Computed values

Within PET-MAD-S 1.6 (machine-learned potential), Tl5LaTe4 [C2/m] is found to have a min. optical phonon freq. at Γ (imag. as negative) of 22.15 cm⁻¹.
Within PET-OMAD-S (machine-learned potential), CaPdAgZn [R3m] is found to have a min. optical phonon freq. at Γ (imag. as negative) of 79.78 cm⁻¹.
MoNbSi [Pnma] was studied in PET-MAD-S 1.6 (machine-learned potential), where its min. optical phonon freq. at Γ (imag. as negative) equals 124.4 cm⁻¹.
Within GGA-PBEsol, Al3GaP2Sb2 [Cm] is found to have a min. optical phonon freq. at Γ (imag. as negative) of 49.81 cm⁻¹.
Within SevenNet-0 (machine-learned potential), Zn2MgF6 [P-31m] is found to have a min. optical phonon freq. at Γ (imag. as negative) of 77.66 cm⁻¹.
Within GGA-PBEsol, Mn2WTa3 [P4/mmm] is found to have a min. optical phonon freq. at Γ (imag. as negative) of 76.81 cm⁻¹.
Within GGA-PBEsol, CuAgSc4 [P4/mmm] is found to have a min. optical phonon freq. at Γ (imag. as negative) of 74.22 cm⁻¹.
Within PET-OMat-S (machine-learned potential), La2Pd4InAl [P-3m1] is found to have a min. optical phonon freq. at Γ (imag. as negative) of 52.34 cm⁻¹.
Ga2In2Ca [I4/mmm] was studied in PET-OMat-S (machine-learned potential), where its min. optical phonon freq. at Γ (imag. as negative) equals 31.09 cm⁻¹.
ULaAs2 [P4/mmm] was studied in SevenNet-0 (machine-learned potential), where its min. optical phonon freq. at Γ (imag. as negative) equals 58.21 cm⁻¹.
AgPdY2 [P4/mmm] was studied in GGA-PBEsol, where its min. optical phonon freq. at Γ (imag. as negative) equals 83.89 cm⁻¹.
Within SevenNet-l3i5 (machine-learned potential), InAg3Au [R3m] is found to have a min. optical phonon freq. at Γ (imag. as negative) of 23.04 cm⁻¹.
TaMn2Co3 [Cmmm] was studied in MACE-MPA-0 (machine-learned potential), where its min. optical phonon freq. at Γ (imag. as negative) equals 81.82 cm⁻¹.
Within PET-OMAD-S (machine-learned potential), Ti4CP2N [P-3m1] is found to have a min. optical phonon freq. at Γ (imag. as negative) of 165.0 cm⁻¹.
VFe4Pt5 [P4/mmm] was studied in SevenNet-l3i5 (machine-learned potential), where its min. optical phonon freq. at Γ (imag. as negative) equals 36.13 cm⁻¹.
Hf5CuZn4 [P4/mmm] was studied in GGA-PBEsol, where its min. optical phonon freq. at Γ (imag. as negative) equals 48.87 cm⁻¹.
AgPdSc [Cmcm] was studied in SevenNet-0 (machine-learned potential), where its min. optical phonon freq. at Γ (imag. as negative) equals 51.27 cm⁻¹.
Zn5SeTe4 [I-4m2] was studied in Stillinger-Weber (force field), where its min. optical phonon freq. at Γ (imag. as negative) equals 46.89 cm⁻¹.
Within PET-OMAD-S (machine-learned potential), Ir2HfY [P4/mmm] is found to have a min. optical phonon freq. at Γ (imag. as negative) of 85.89 cm⁻¹.
Al4AgNi3 [P4/mmm] was studied in GGA-PBEsol, where its min. optical phonon freq. at Γ (imag. as negative) equals 73.12 cm⁻¹.
Within GGA-PBEsol, Ni2CoW [I4/mmm] is found to have a min. optical phonon freq. at Γ (imag. as negative) of 167.4 cm⁻¹.
Within r²SCAN, FeMn4Ta5 [P4/mmm] is found to have a min. optical phonon freq. at Γ (imag. as negative) of 56.28 cm⁻¹.
Within PET-OMat-S (machine-learned potential), CoRhScSi2 [I-4m2] is found to have a min. optical phonon freq. at Γ (imag. as negative) of 161.6 cm⁻¹.
Within r²SCAN, Bi6AgPt [R-3] is found to have a min. optical phonon freq. at Γ (imag. as negative) of 31.36 cm⁻¹.
Within GGA-PBEsol, InRuLa [P-62m] is found to have a min. optical phonon freq. at Γ (imag. as negative) of 49.77 cm⁻¹.
Within MEAM (force field), Ni6Pd [R-3m] is found to have a min. optical phonon freq. at Γ (imag. as negative) of 60.37 cm⁻¹.
Within GGA-PBEsol, Zn4Cu2La [I4/mmm] is found to have a min. optical phonon freq. at Γ (imag. as negative) of 83.46 cm⁻¹.
Within GGA-PBEsol, AlCuCr [P4/nmm] is found to have a min. optical phonon freq. at Γ (imag. as negative) of 146.9 cm⁻¹.
Within SevenNet-0 (machine-learned potential), Co2YP2 [P4/nmm] is found to have a min. optical phonon freq. at Γ (imag. as negative) of 62.98 cm⁻¹.
FeCo3Pd3 [Imm2] was studied in EAM (force field), where its min. optical phonon freq. at Γ (imag. as negative) equals 55.79 cm⁻¹.
GaZnPdRu [F-43m] was studied in PET-MAD-S 1.6 (machine-learned potential), where its min. optical phonon freq. at Γ (imag. as negative) equals 177.5 cm⁻¹.
BaSbAs [P3m1] was studied in PET-OMAD-S (machine-learned potential) (remark: doubtful), where its min. optical phonon freq. at Γ (imag. as negative) equals 38.65 cm⁻¹.